1. trigonal In₁₆Ge₁₅RuTe₄₈ [P31m]: r²SCAN+rVV10 enthalpy of formation -0.25 eV atom⁻¹
2. huntite-type neodymium ferroborate: r²SCAN+U K0 178 GPa
3. YBi3O6 [Ia-3]: hybrid DFT (HSE06) calculated lowest direct bandgap 3.66 eV
4. TeS2 [R-3m], interstitial Zn: a hydrogen-like model (on r²SCAN+rVV10's band mass) (remark: a hydrogen-like estimate) donor transition level below the conduction band minimum 0.00 eV, deepest defect transition level, from the nearer of the VBM and CBM 0.00 eV
5. rock-salt barium oxide [Fm-3m]: a search for hops corrected in HSE06 (with a learned potential, which alone relaxed some or all structures) HSE06 migration barrier of interstitial H along the lowest-energy path 0.69 eV
6. orthorhombic Nb₁₆PbBa₇O₄₈ [Fmm2]: r²SCANh enthalpy of formation -3.04 eV atom⁻¹
7. rhombohedral Ir₃Mg₂Si (0001) [R-3m]: the study of adsorption in HSE06+D4 (starting from r²SCAN's structures) H adsorption energy (HSE06+D4) -0.75 eV, CO adsorption energy (HSE06+D4) -2.56 eV, HSE06-D4 adsorption energy of H relative to that of CO 1.81 eV
8. monoclinic In₂Cu₂TeS₃ [C2]: hybrid DFT (HSE06) calculated lowest direct bandgap 1.04 eV, calculated band gap with SOC 0.99 eV
9. orthorhombic tungsten digermanide (WGe₂) [Pnma], (103) face: DFT (r2SCAN) electron work function 4.60 eV
10. Y8CoNi8Bi7 [F-43m], (111) surface: DFT (r2SCAN) E_surf 1.29 J/m²
11. rhombohedral magnesium zirconate (MgZrO₃) [R-3]: DFT (r2SCAN) net spin moment 0.00 μ_B/atom
12. monoclinic Au₅GeO₄ [P2₁/c]: evGW0 calculated E_gap 0.87 eV
13. monoclinic Ir₃Ag₄BS₈O₃₂ [C2/m]: hybrid DFT (HSE06) net spin moment 0.00 μ_B/atom
14. orthorhombic HfCuRbS₃ [Cmcm]: r²SCAN, without spin-orbit coupling, over all directions electron effective mass 0.77 mₑ
15. monoclinic Ti₃Ca₂O₈ [C2/m]: r²SCAN+U, scaled to measurement Mn²⁺ luminescence energy from r2SCAN+U 1.80 eV
16. stillwellite-type BaBAsO₅ (21-30): r²SCAN+rVV10 E_surf 0.79 J/m²
17. orthorhombic cyanogen (C₂N₂) [Pbca], (001) face: DFT (r2SCAN) E_surf 0.04 J/m²
18. orthorhombic CuLaBaS₃ [Cmcm]: DFT (r2SCAN) enthalpy of formation -1.99 eV atom⁻¹
19. hexagonal Ta₂CBi [P6₃/mmc]: DFT (r2SCAN) net spin moment 0.00 μ_B/atom
20. triclinic AuFe₈Se₁₅ (10-1) [P1]: DFT (r2SCAN) E_surf 0.39 J/m²
21. Sr2IrNbO6 [C2/m]: DFT (r2SCAN) enthalpy of formation -2.63 eV atom⁻¹
22. orthorhombic Zn₂₄Mg₁₁PbO₃₆ [Fmm2]: r²SCANh cell volume per atom 11.9 Å3/atom
23. monoclinic V₃GaO₈ [P2₁/m]: hybrid DFT (HSE06) cell volume per atom 11.3 Å3/atom
24. trigonal Mn₉Zr₂Hf (10-10) [P3m1]: RPBE DFT-RPBE adsorption energy Ead of molecularly adsorbed N₂ -1.72 eV